Simulation summary

We ran golden rule with model ε(q) on k·p from HSE with spin-orbit coupling, exact exchange interpolated by composition on +2%-strained GaInAs2 and found that its log10 of the direct hole Auger coefficient Cp is -27.65 cm⁶/s.
When +0.5%-strained GaIn3As3P is calculated with golden rule with model ε(q) on k·p from HSE with spin-orbit coupling, exact exchange interpolated by composition, the log10 of the direct hole Auger coefficient Cp is -28.06 cm⁶/s.